Crystal  Symmetry  Theory  Unit-cell parameter a [Å]  Lattice parameter b [Å]  Lattice parameter c [Å]  β angle of the conventional unit cell [degrees]
ordered TiSnS2.5Te1.5  Pm, No. 6  PBE+D3(BJ)  6.491  3.622  12.12  90.22